formula  functional  remark  reaction energy with each species adsorbed separately [eV]
dissociation of adsorbed CCCHO into adsorbed CHCC and O on Rh(100)  r2SCAN+rVV10//rev-vdW-DF2  not checked against measurements  0.46
dissociation of adsorbed CH2C(O)O into adsorbed CHC(O)O and H on Ir(100)  optB88-vdW//rev-vdW-DF2  not checked against measurements  -0.17